Calculated properties

We ran harmonic transition-state theory on r2SCAN+rVV10//rev-vdW-DF2 on the dissociation of adsorbed SiF₃N(CH₃)₂ into adsorbed SiF₂N(CH₃)₂ and F on the Co/Si-terminated CoSi₂(110) surface (remark: the same calculation in rev-vdW-DF2 missed its lab check on barriers; the saddle is mainly another motion than the bond's breaking) and found that its log10(k_f/s⁻¹) at 200 °C is 6.0, its log10(k_f/s⁻¹) at 300 °C is 7.0, its log10(k_f/s⁻¹) at 400 °C is 7.7, its log10 k_b (s⁻¹ per site, unit coverages) at 300 °C is 2.0 and its reactive sticking coefficient at 300 °C (log10) is -4.8.
When V_Ga near the SiO₂/Al₀.₂₅Ga₀.₇₅N interface on the polar faces of Al₀.₂₅Ga₀.₇₅N (depth 5.8 Å into Al₀.₂₅Ga₀.₇₅N from interface 1 (metal-face Al₀.₂₅Ga₀.₇₅N(0001)/SiO₂ interface), bonded to 4 N) is calculated with TASK (remark: one site in one model; a metastable level in HSE06; the defect moves or rebonds away from this site; not converged with the cell's size; a broken-symmetry spin state; the same calculation in HSE06 missed its lab check), the thermodynamic charge transition level ε(+2/+1) referenced to the Al₀.₂₅Ga₀.₇₅N valence band maximum is 0.38 eV.
When a Ti atom (bonded to 1 O at 2.04 Å, 1 C at 2.07 Å and 4 N at 2.08 to 2.26 Å; bonded to the added C; in the electrode's outer plane) at C on N's site (in the electrode's outer plane) in a stack of monoclinic HfO2(010) between TiN(001) electrodes is calculated with r2SCAN ΔSCF (remark: atoms' shifts narrowly missed their lab check; one small model of the interface; the stack has a lower, rebuilt form), the Ti 2p3/2 core-electron binding energy (CEBE) from the Fermi level, with one-line calibration to experiment is 455.53 eV and the Ti 2p BE shift vs. the mean BE inside the defect-free electrode is 0.43 eV.
We ran RPBE on rescaled r2SCAN geometries on a free-standing 0.95 nm diameter [001] nanowire of TiSi2 (Cmcm) (18 atoms per repeat, as Ti6Si12, 300 K, current along the wire) (remark: not checked against measurements; its moments gain little, and may vanish with more k-points) and found that its ballistic Landauer conductance is 3.81 G₀, its ballistic conductance per unit area is 0.404 ×10¹⁵ S/m², its Sharvin conductance per unit area relative to the bulk value is 1.11 and its conductivity normalised by its bulk value at the same constant τ is 0.588.